Calculated properties

The reaction [C2H5S]* + Ru(tmm)(CO)3 → [C2H5S]Ru(tmm)(CO)2* + CO (Ru(tmm)(CO)3 = tricarbonyl(trimethylenemethane)ruthenium) at a full inhibitor layer of ethanethiol (bound by EtSH → C2H5S* + ½ H2; 6.3 per nm²), less one molecule per cell, on bare Ru(0001) (1.57 nm² cell, gas at 10 Pa) was studied in transition-state theory on r²SCAN+rVV10 (remark: not checked against measurements; from a constrained structure, not a true saddle; other bonds change too; the final products' energy is unknown; the top may be a constrained point on the way into the layer; with estimated vibrations), where its log10(r_net / s⁻¹) per site at 150 °C, competing reactions neglected equals -27.7, its log10(r_net / s⁻¹) per site at 250 °C, competing reactions neglected equals -22.7 and its log10(r_net / s⁻¹) per site at 350 °C, competing reactions neglected equals -19.2. Within transition-state theory on optB88-vdW//r²SCAN+rVV10, the reaction hexyne → C6H10(CH3)* (in which the surface's Si-C bond parts, with what it took from the surface in brackets; hexyne = 3-hexyne) on methylated amorphous SiO2 as a model for SiOCH, with 2.8 Si–CH3 nm⁻² and 1.4 OH nm⁻² (1.45 nm² cell, gas at 10 Pa) (remark: r2SCAN+rVV10 missed its lab check on sticking probabilities; one patch of a glass that a learned potential made; the slab may have a lower form; with estimated vibrations) is found to have a log10(r_net / s⁻¹) per site at 150 °C, competing reactions neglected of -33.3, a log10(r_net / s⁻¹) per site at 250 °C, competing reactions neglected of -27.1, a log10(r_net / s⁻¹) per site at 350 °C, competing reactions neglected of -22.9 and a log10(r_net / s⁻¹) per site at 450 °C, competing reactions neglected of -19.8. The reaction N-H* + RuCp2 → N-Ru(C5H5)* + CpH (RuCp2 = bis(cyclopentadienyl)ruthenium) at a full inhibitor layer of acetic acid (bound by AcOH + NH2* → C2H3O2* + NH3; 4.3 per nm²) on a-Si3N4 surface bearing 4.3 NH2 groups and 4.3 NH groups per nm² (1.16 nm² cell, gas at 10 Pa) was studied in transition-state theory on HSE06-D3(BJ)//r²SCAN+rVV10 (remark: not checked against measurements; its edge-sharing tetrahedra may be unusually reactive; one patch of a glass that a learned potential made; the slab has a lower form; with estimated vibrations), where its log10(r_net / s⁻¹) per site at 150 °C, competing reactions neglected equals -33.6, its log10(r_net / s⁻¹) per site at 250 °C, competing reactions neglected equals -27.3 and its log10(r_net / s⁻¹) per site at 350 °C, competing reactions neglected equals -23.0. Within transition-state theory on rev-vdW-DF2//r²SCAN+rVV10, the reaction [C4H4N]* + MoO2Cl2 → Cl* + [C4H4N]MoO2Cl at a full inhibitor layer of pyrrole (bound by pyrrole + OH* → C4H4N* + H2O; 2.7 per nm²), less one molecule per cell, on amorphous Al2O3 with 7.2 OH per nm² (1.11 nm² cell, gas at 10 Pa) (remark: not checked against measurements; from a constrained structure, not a true saddle; one patch of a glass that a learned potential made; the slab has a lower form; with estimated vibrations) is found to have a log10(r_net / s⁻¹) per site at 250 °C, competing reactions neglected of -2.9, a log10(r_net / s⁻¹) per site at 400 °C, competing reactions neglected of -2.3 and a log10(r_net / s⁻¹) per site at 550 °C, competing reactions neglected of -1.9.